DFT results

With HSE06+D3, we obtain for Bi₂S₂Te in R-3m a formation energy from the elements of -0.2 eV per atom.
Calculations on CsCl-type osmium monosilicide with r2SCAN+rVV10 yield a formation energy from the elements of -0.4 eV per atom. When OsSi (P213) is measured, the formation enthalpy is -65.2 kJ/mol (298 K).
With r2SCAN+D4, we obtain for AuBiTe in P3m1 a formation energy from the elements of -0.1 eV per atom.
Calculations on HK₅La₄O₈ in P-1 with r²SCAN yield a formation energy from the elements of -2.5 eV per atom.
Calculations on CrKP in P4/nmm with r2SCAN+rVV10 yield a formation energy from the elements of -0.5 eV per atom.
Calculations on Ba₆HfMnMo₂O₁₈Zn₂ in I4/mmm with r²SCAN yield a formation energy from the elements of -2.8 eV per atom.
With r²SCAN, we obtain for Hf2Zr2MoC5 in C2/m a formation energy from the elements of -0.8 eV per atom.
Calculations on AcNbO₈Th₂ in I-42m with r²SCAN yield a formation energy from the elements of -3.7 eV per atom.
Calculations on NaHf2TaN4 in R-3m with r²SCAN yield a formation energy from the elements of -1.5 eV per atom.
Calculations on SrAs in P-62m with r²SCAN yield a formation energy from the elements of -1.3 eV per atom.
With r²SCAN, we obtain for BIr₂₈Zn₂₈ in C2/m a formation energy from the elements of -0.2 eV per atom.
Calculations on La₃NSb in Cmcm with r²SCAN yield a formation energy from the elements of -1.2 eV per atom.
With r²SCAN, we obtain for FeNiSi in Pnma a formation energy from the elements of -0.3 eV per atom.
Calculations on Co₄TaZr in F-43m with r²SCAN yield a formation energy from the elements of -0.1 eV per atom.
Calculations on Bi2OS2 in Pnma with r2SCAN+D4 yield a formation energy from the elements of -0.7 eV per atom.
Calculations on Cd₂O₆ScTa in P2₁/c with r²SCAN yield a formation energy from the elements of -2.6 eV per atom.